r²SCAN run on MgZn2Al [P4/mmm, #123] finished: absorption cross section per unit volume of a small sphere in water from 400 to 700 nm = 5.1 μm²/μm³, absorption cross section per unit volume of a small sphere in water from 700 to 1350 nm = 1.5 μm²/μm³